First-principles data

## low-density amorphous InGaZnO<sub>4</sub> (4.75 g/cm³), O atom (bonded to 3 In at 2.05 to 2.15 Å), non-defective cell, melt-quench realization 6
r2SCAN results
remark: such values missed their lab check; a learned potential made the glass
¹⁷O QCC (C_Q): 5.31 MHz
asymmetry parameter η of the electric field gradient tensor: 0.60